Computed values

| Crystal | Case | Functional | Remark | Share of the assigned vibration in the band [%] |
|---|---|---|---|---|
| Si(100)-(2×1), with one OH and one H on each dimer, and every OH on the same side of the row | band of the rock of CH3 bonded to Si (mixed with the antisymmetric Si-C stretch of CH3 bonded to Si; the 3rd highest in wavenumber of 3 such; 3 modes per cell) at the reacting site after the step O-H* + SiMe3(NMe2) → O-SiMe3* + HNMe2, 1.2 nm² cell | r²SCAN+rVV10 | the product may have lower forms | 71 |
| bare α-quartz SiO2(0001), closed by siloxane bridges | band of the antisymmetric Si-N stretch of N bonded to two C and two Si (mixed with the skeletal bend at Si bonded to N and three O; motion of the slab's own bonds; one mode per cell) at the reacting site after the step Hf(NEtMe)4 → Hf(NEtMe)3* + NEtMe*, computational cell 1.4 nm² in area | r²SCAN+rVV10 | the product may have lower forms; less sure, as it couples to atoms that were held | 24 |
| aminated monoclinic HfO2(001), with 3.8 bridging NH2 and 3.8 bridging OH per nm² | band of the wag of NH2 bonded to two Hf (mixed with the twist of NH2 bonded to two Hf; 4 modes per cell), computational cell 1.1 nm² in area | r²SCAN+rVV10 | - | 74 |